- Sc6Pt5 in I4/mmm, #139: r²SCAN+rVV10 density 10.38 g cm⁻³, energy relative to competing phases 52 meV per atom, cohesive energy (E_coh) 6.25 eV/atom, DOS(EF) 0.57 per eV per atom
- HoTiGe in P4/nmm, #129: LDA density 8.15 g cm⁻³, energy relative to competing phases -16 meV per atom, DOS(EF) 0.97 per eV per atom
- LaP7 in P21/c: r²SCAN+rVV10 density 3.63 g cm⁻³, energy relative to competing phases -16 meV per atom, cohesive energy (E_coh) 4.17 eV/atom; vs lab value: density = 3.67 g/cm³ (single crystal, X-ray diffraction)
- C6N4S2Cl2 in P21/c, #14: r²SCAN+rVV10 density 2.10 g cm⁻³, energy relative to competing phases 236 meV per atom, cohesive energy (E_coh) 5.15 eV/atom
- Ag2In2SeS3 in C2: r²SCAN+rVV10 density 5.15 g cm⁻³, energy relative to competing phases 7 meV per atom, cohesive energy (E_coh) 3.48 eV/atom
- BaAg in Pnma, #62: r²SCAN density 5.63 g cm⁻³, energy relative to competing phases -21 meV per atom, cohesive energy (E_coh) 2.72 eV/atom, DOS(EF) 0.67 per eV per atom; vs lab value: density = 5.68 g/cm³ (FeB type, X-ray diffraction)
- LiInTeSe in I212121, #24: r²SCAN+rVV10 density 4.69 g cm⁻³, energy relative to competing phases 10 meV per atom, cohesive energy (E_coh) 3.25 eV/atom
- Y4PtO4(PO4)3 in P1: r²SCAN density 5.27 g cm⁻³, energy relative to competing phases 156 meV per atom, cohesive energy (E_coh) 6.06 eV/atom
- Heusler Fe2TiAl: r²SCAN density 6.39 g cm⁻³, energy relative to competing phases 45 meV per atom, DOS(EF) 0.78 per eV per atom
- La8YbHf15Ir16 in P-4m2: r²SCAN density 12.97 g cm⁻³, energy relative to competing phases 13 meV per atom, cohesive energy (E_coh) 6.95 eV/atom, DOS(EF) 0.88 per eV per atom
- Ba2PdCu in R3m: r²SCAN density 4.97 g cm⁻³, cohesive energy (E_coh) 3.35 eV/atom
- NiAuIn2 in P-3m1: r²SCAN+rVV10 density 10.41 g cm⁻³, energy relative to competing phases 34 meV per atom, cohesive energy (E_coh) 3.71 eV/atom, DOS(EF) 0.39 per eV per atom
- Dy3BiO3 in C2/m, #12: r²SCAN+rVV10 density 9.53 g cm⁻³, energy relative to competing phases 21 meV per atom
- Zr2B in I4/mcm, #140: r²SCAN density 6.48 g cm⁻³, energy relative to competing phases 216 meV per atom, cohesive energy (E_coh) 6.17 eV/atom, DOS(EF) 0.75 per eV per atom
- LaWBO6 in P21, #4: r²SCAN+rVV10 density 6.25 g cm⁻³, energy relative to competing phases 11 meV per atom, cohesive energy (E_coh) 6.95 eV/atom
- Sr12CaAu7 in R-3, #148: r²SCAN density 5.10 g cm⁻³, energy relative to competing phases 57 meV per atom, cohesive energy (E_coh) 2.94 eV/atom, DOS(EF) 0.65 per eV per atom